DFT results

* wurtzite aluminum nitride in P63mc, Ca-Ge pair (Ca_{Al}–Ge_{Al}), charge -1, spin 1/2, about C1 symmetry, nucleus: Al with 4 N at 1.88 to 1.90 Å, 5.15 Å from the atom with the most spin: HSE06 hybrid DFT (remark: this charge is never the stable one) quadrupole coupling constant C_Q(²⁷Al) 1.89 MHz, η 0.63, Voronoi spin population of the atom 0.004 electrons, site-projected net spin of s character (PAW sphere) 0.002 electrons, local p-channel spin population (PAW-sphere projection) 0.001 electrons
* α-Al2O3 in R-3c, Zn on Al's site next to Zr on Al's site, charge +1, spin 1/2, about C1 symmetry, nucleus: Al with 6 O at 1.82 to 2.00 Å, 1.86 Å from the atom with the most spin: r2SCAN on HSE06 geometries quadrupole coupling constant C_Q(²⁷Al) -2.88 MHz, Voronoi spin population of the atom -0.007 electrons